Calculated properties

With DFT (PBE), we obtain for InGaScAlO₆ [Cm, no. 8] a density ρ of 4.791 g/cm3, an average distance from each atom to its closest neighbor of 1.882 angstrom, a unit-cell parameter a of 12.99 angstrom, a unit-cell edge length b of 3.200 angstrom, a lattice parameter c of 6.007 angstrom and a cell angle beta (conventional cell) of 101.9 °. With DFT-LDA, we obtain for InGaScN3 [P21] a density ρ of 5.684 g/cm3, an average distance from each atom to its closest neighbor of 1.991 angstrom, a unit-cell parameter a of 5.862 angstrom, a unit-cell edge length b of 5.312 angstrom, a lattice parameter c of 5.874 angstrom and a cell angle beta (conventional cell) of 119.9 °. Calculations on BIn₃Sb₂As₂ [Amm2, no. 38] with r2SCAN meta-GGA yield a density ρ of 5.669 g/cm3, an average distance from each atom to its closest neighbor of 2.471 angstrom, a unit-cell parameter a of 4.256 angstrom, a unit-cell edge length b of 8.476 angstrom, a lattice parameter c of 12.16 angstrom and a mean nearest-neighbour (NN) distance of indium for a coordination number of 4 of 2.717 angstrom. With DFT (PBEsol), we obtain for TbYAl₈ [Imm2, no. 44] a density ρ of 4.152 g/cm3, an average distance from each atom to its closest neighbor of 2.763 angstrom, a unit-cell parameter a of 4.411 angstrom, a unit-cell edge length b of 6.176 angstrom, a lattice parameter c of 13.61 angstrom and a mean nearest-neighbour (NN) distance of terbium for a coordination number of 13 of 3.073 angstrom. Calculations on Bi2MnAlO6 [R3] with DFT (PBEsol) yield a density ρ of 8.545 g/cm3, an average distance from each atom to its closest neighbor of 2.003 angstrom, a unit-cell parameter a of 5.456 angstrom, a lattice parameter c of 13.48 angstrom, a mean nearest-neighbour (NN) distance of aluminum for a coordination number of 6 of 1.930 angstrom and a mean nearest-neighbour (NN) distance of manganese for a coordination number of 6 of 2.008 angstrom. With DFT (PBEsol), we obtain for LiFeVO₄ [Cmcm, no. 63] a density ρ of 4.020 g/cm3, an average distance from each atom to its closest neighbor of 1.787 angstrom, a unit-cell parameter a of 5.672 angstrom, a unit-cell edge length b of 8.523 angstrom, a lattice parameter c of 6.074 angstrom and a mean nearest-neighbour (NN) distance of iron for a coordination number of 6 of 2.071 angstrom. Calculations on Zr₃S₄Se₂ [C2/m, no. 12] with PBE+D3(BJ) yield a density ρ of 4.548 g/cm3, an average distance from each atom to its closest neighbor of 2.576 angstrom, a unit-cell parameter a of 13.31 angstrom, a unit-cell edge length b of 3.670 angstrom, a lattice parameter c of 8.626 angstrom and a cell angle beta (conventional cell) of 104.2 °. With DFT (PBEsol), we obtain for VW₂Si₄Ge₂ [Cm, no. 8] a density ρ of 9.156 g/cm3, an average distance from each atom to its closest neighbor of 2.567 angstrom, a unit-cell parameter a of 12.06 angstrom, a unit-cell edge length b of 4.545 angstrom, a lattice parameter c of 4.564 angstrom and a cell angle beta (conventional cell) of 101.3 °. Calculations on ZnCdTe₂ [P-4m2, no. 115] with DFT-LDA yield a density ρ of 6.031 g/cm3, an average distance from each atom to its closest neighbor of 2.651 angstrom, a mean nearest-neighbour (NN) distance of cadmium for a coordination number of 4 of 2.759 angstrom and a mean nearest-neighbour (NN) distance of zinc for a coordination number of 4 of 2.615 angstrom. With DFT (PBEsol), we obtain for Ir₄Pd₄Ge₃Si₅ [Pm, no. 6] a density ρ of 10.89 g/cm3, an average distance from each atom to its closest neighbor of 2.424 angstrom, a unit-cell parameter a of 6.104 angstrom, a unit-cell edge length b of 3.529 angstrom, a lattice parameter c of 10.99 angstrom and a cell angle beta (conventional cell) of 90.30 °. With DFT (PBEsol), we obtain for Cs₄HfZrI₇Br₅ [P1, no. 1] a density ρ of 4.841 g/cm3, an average distance from each atom to its closest neighbor of 2.988 angstrom, a unit-cell parameter a of 7.934 angstrom, a unit-cell edge length b of 7.941 angstrom, a lattice parameter c of 13.65 angstrom and a nearest-neighbor distance averaged over I atoms of 2.850 angstrom. With DFT (PBEsol), we obtain for Sc₂Ga₃AlN₆ [Cm, no. 8] a density ρ of 4.667 g/cm3, an average distance from each atom to its closest neighbor of 1.951 angstrom, a unit-cell parameter a of 16.97 angstrom, a unit-cell edge length b of 3.243 angstrom, a lattice parameter c of 5.615 angstrom and a cell angle beta (conventional cell) of 109.3 °. Calculations on AlIn₃ [I4/mmm, no. 139] with DFT (PBEsol) yield a density ρ of 6.556 g/cm3, an average distance from each atom to its closest neighbor of 3.160 angstrom, a unit-cell parameter a of 4.752 angstrom, a lattice parameter c of 8.334 angstrom, a mean nearest-neighbour (NN) distance of indium for a coordination number of 12 of 3.227 angstrom and a mean nearest-neighbour (NN) distance of aluminum for a coordination number of 12 of 3.227 angstrom. With DFT (PBE), we obtain for FeCoNi₄B₆ [Cm, no. 8] a density ρ of 7.172 g/cm3, an average distance from each atom to its closest neighbor of 1.949 angstrom, a unit-cell parameter a of 7.319 angstrom, a unit-cell edge length b of 2.909 angstrom, a lattice parameter c of 9.015 angstrom and a cell angle beta (conventional cell) of 90.05 °. With DFT (PBE), we obtain for GaAl3B2As5P [Cm] a density ρ of 4.087 g/cm3, an average distance from each atom to its closest neighbor of 2.242 angstrom, a unit-cell parameter a of 14.25 angstrom, a unit-cell edge length b of 3.752 angstrom, a lattice parameter c of 9.092 angstrom and a cell angle beta (conventional cell) of 105.0 °. With DFT (PBEsol), we obtain for Ge₂BiSb₃Te₂Se₆ [Cm, no. 8] a density ρ of 6.121 g/cm3, an average distance from each atom to its closest neighbor of 2.685 angstrom, a unit-cell parameter a of 12.79 angstrom, a unit-cell edge length b of 5.816 angstrom, a lattice parameter c of 11.51 angstrom and a cell angle beta (conventional cell) of 113.4 °. Calculations on RbAlHf₂SO₅ [Pmmm, no. 47] with DFT (PBE) yield a density ρ of 5.844 g/cm3, an average distance from each atom to its closest neighbor of 2.110 angstrom, a unit-cell parameter a of 4.665 angstrom, a unit-cell edge length b of 5.900 angstrom, a lattice parameter c of 6.003 angstrom and a nearest-neighbor distance averaged over O atoms of 1.945 angstrom. With DFT (PBEsol), we obtain for Hf₃C₂N [Immm, no. 71] a density ρ of 13.31 g/cm3, an average distance from each atom to its closest neighbor of 2.278 angstrom, a unit-cell parameter a of 3.234 angstrom, a unit-cell edge length b of 4.562 angstrom, a lattice parameter c of 9.701 angstrom and a mean nearest-neighbour (NN) distance of nitrogen for a coordination number of 6 of 2.290 angstrom. With r2SCAN meta-GGA, we obtain for TiW₂SnS₈ [C2/m, no. 12] a density ρ of 5.255 g/cm3, an average distance from each atom to its closest neighbor of 2.427 angstrom, a unit-cell parameter a of 11.80 angstrom, a unit-cell edge length b of 6.660 angstrom, a lattice parameter c of 7.460 angstrom and a cell angle beta (conventional cell) of 121.5 °. With PBE+D3(BJ), we obtain for Bi4O4BrCl3 [I4mm] a density ρ of 7.806 g/cm3, an average distance from each atom to its closest neighbor of 2.585 angstrom, a unit-cell parameter a of 5.534 angstrom, a lattice parameter c of 15.09 angstrom, a mean nearest-neighbour (NN) distance of bromine for a coordination number of 18 of 3.526 angstrom and a mean nearest-neighbour (NN) distance of chlorine for a coordination number of 18 of 3.492 angstrom. With DFT (PBEsol), we obtain for L12 AgAu3 [Pm-3m] a density ρ of 17.21 g/cm3, an average distance from each atom to its closest neighbor of 2.878 angstrom, a unit-cell parameter a of 4.070 angstrom, a mean nearest-neighbour (NN) distance of gold for a coordination number of 12 of 2.878 angstrom and a mean nearest-neighbour (NN) distance of silver for a coordination number of 12 of 2.878 angstrom. With DFT (PBEsol), we obtain for ScIn₃AlGaN₆ [Cm, no. 8] a density ρ of 5.768 g/cm3, an average distance from each atom to its closest neighbor of 1.999 angstrom, a unit-cell parameter a of 12.44 angstrom, a unit-cell edge length b of 3.385 angstrom, a lattice parameter c of 8.045 angstrom and a cell angle beta (conventional cell) of 104.3 °. Calculations on Al2InGaAs2Sb2 [Pmm2] with DFT (PBEsol) yield a density ρ of 4.837 g/cm3, an average distance from each atom to its closest neighbor of 2.550 angstrom, a unit-cell parameter a of 4.261 angstrom, a unit-cell edge length b of 8.499 angstrom, a lattice parameter c of 5.990 angstrom and a mean nearest-neighbour (NN) distance of indium for a coordination number of 4 of 2.702 angstrom. With DFT (PBEsol), we obtain for Cu₃VSe₃S [R3m, no. 160] a density ρ of 5.190 g/cm3, an average distance from each atom to its closest neighbor of 2.275 angstrom, a unit-cell parameter a of 7.654 angstrom, a lattice parameter c of 9.658 angstrom, a mean nearest-neighbour (NN) distance of selenium for a coordination number of 4 of 2.375 angstrom and a mean nearest-neighbour (NN) distance of sulfur for a coordination number of 4 of 2.238 angstrom. With DFT (PBE), we obtain for Zr₂TiSiO₈ [I-4m2, no. 119] a density ρ of 4.499 g/cm3, an average distance from each atom to its closest neighbor of 1.797 angstrom, a unit-cell parameter a of 6.769 angstrom, a lattice parameter c of 6.225 angstrom and a mean nearest-neighbour (NN) distance of zirconium for a coordination number of 4 of 2.151 angstrom. Calculations on Li₆VBr₈ [Fm-3m, no. 225] with r2SCAN meta-GGA yield a density ρ of 3.745 g/cm3, an average distance from each atom to its closest neighbor of 2.690 angstrom, a unit-cell parameter a of 10.91 angstrom and a mean nearest-neighbour (NN) distance of bromine for a coordination number of 5 of 2.716 angstrom. Calculations on Cs₃KCl₂I₂ [I4/mmm, no. 139] with DFT (PBEsol) yield a density ρ of 3.356 g/cm3, an average distance from each atom to its closest neighbor of 3.483 angstrom, a unit-cell parameter a of 7.303 angstrom, a lattice parameter c of 14.15 angstrom, a mean nearest-neighbour (NN) distance of potassium for a coordination number of 6 of 3.553 angstrom and a mean nearest-neighbour (NN) distance of cesium for a coordination number of 6 of 3.636 angstrom. Calculations on Hf2Ti2AuZn [Cm] with DFT (PBEsol) yield a density ρ of 11.16 g/cm3, an average distance from each atom to its closest neighbor of 2.787 angstrom, a unit-cell parameter a of 11.42 angstrom, a unit-cell edge length b of 3.112 angstrom, a lattice parameter c of 6.212 angstrom and a cell angle beta (conventional cell) of 105.5 °. With PBE+D3(BJ), we obtain for In6Ga6S6Te5Se [P31m] a density ρ of 5.062 g/cm3, an average distance from each atom to its closest neighbor of 2.585 angstrom, a unit-cell parameter a of 6.804 angstrom, a lattice parameter c of 16.50 angstrom, a mean nearest-neighbour (NN) distance of selenium for a coordination number of 3 of 2.615 angstrom and a mean nearest-neighbour (NN) distance of tellurium for a coordination number of 3 of 2.790 angstrom. Calculations on Li₂AsPSe₄ [P1, no. 1] with DFT (PBE) yield a density ρ of 4.037 g/cm3, an average distance from each atom to its closest neighbor of 2.432 angstrom, a unit-cell parameter a of 5.580 angstrom, a unit-cell edge length b of 5.594 angstrom, a lattice parameter c of 6.765 angstrom and a mean nearest-neighbour (NN) distance of arsenic for a coordination number of 3 of 2.470 angstrom. Calculations on Sb₂Ga₂Se₄TeS [Pm, no. 6] with PBE+D3(BJ) yield a density ρ of 5.914 g/cm3, an average distance from each atom to its closest neighbor of 2.621 angstrom, a unit-cell parameter a of 6.771 angstrom, a unit-cell edge length b of 3.834 angstrom, a lattice parameter c of 9.558 angstrom and a cell angle beta (conventional cell) of 103.7 °. With DFT (PBEsol), we obtain for Sc₄CN₃ [Pm-3m, no. 221] a density ρ of 4.225 g/cm3, an average distance from each atom to its closest neighbor of 2.256 angstrom, a unit-cell parameter a of 4.513 angstrom, a mean nearest-neighbour (NN) distance of nitrogen for a coordination number of 6 of 2.256 angstrom and a mean nearest-neighbour (NN) distance of carbon for a coordination number of 6 of 2.256 angstrom.